Al2NP (space group P-4m2) (+2.4% biaxial strain parallel to (110), zero out-of-plane strain) was studied in DFT (PBEsol), where its energy difference ΔE with respect to the unstrained lattice equals 13.65 meV/atom and its half-trace of the in-plane stress tensor (compression negative) equals 6.083 GPa.